{"compound": "LaAg4Al2", "system": "(100) film, about 10 Å thick (on the ordered crystal's own axes)", "method": "HSE06", "remark": "doubtful", "DOS within ~0.2 eV of EF [states/eV per atom]": 0.410}
{"compound": "RuZn3", "space_group": "#139", "method": "PBEsol+DMFT", "largest lasting magnetic moment of any d shell in the paramagnetic regime [μ_B]": 0.199, "largest instantaneous d-shell magnetic moment [μ_B]": 1.327, "ratio of the quasiparticle effective mass to the band mass": 1.253}